DFT results

[HSE06 hybrid DFT] silicon telluride (Si2Te3) [P-31m, No. 162]: density of states within about 0.4 eV of the Fermi energy = 0.259 states/eV per atom
[SCAN+rVV10] Sb2AsS2 [C2/m, No. 12], freestanding sheet, number of layers: 3: calculated Eg (direct) = 0.886 eV
[DFT (PBEsol)] PbRu2TiO6 (lead ruthenium titanium oxide) [R3, No. 146], tin-for-lead substitution (Sn_Pb), 1/4 substitution: density of states within about 0.4 eV of the Fermi energy = 0.572 states/eV per atom, spin polarization ratio near the Fermi energy = -27.12 %, net spin magnetic moment per cell = 5.588 Bohr magnetons, maximum site-projected spin moment = 0.585 Bohr magnetons
[DFT (PBEsol)] CaZnAs (calcium zinc arsenide) [C2/m, No. 12]: lowest optical-branch frequency at the BZ center (negative for an imaginary mode) = 103.6 cm^-1
[MACE-MPA-0 (machine-learned potential)] Si2SO3 [C2, No. 5]: volume = 17 Å^3/atom
[BEEF-vdW] Zr4Ti3N7 (zirconium titanium nitride) [P-1, No. 2], bismuth-for-titanium substitution (Bi_Ti) (site 2 of 2), 1/6 substitution (remark: doubtful: it includes the strain energy of another functional's geometry): substitutional energy = 7.4 eV
[r2SCAN meta-GGA] Hf4Bi2AsP [P-3m1]: density of states within about 0.4 eV of the Fermi energy = 0.277 states/eV per atom
[PBEsol+U] GdCo2B2 [I4/mmm]: density of states within about 0.2 eV of the Fermi energy = 0.343 states/eV per atom, spin polarization ratio near the Fermi energy = 2.80 %, maximum site-projected spin moment = 6.918 Bohr magnetons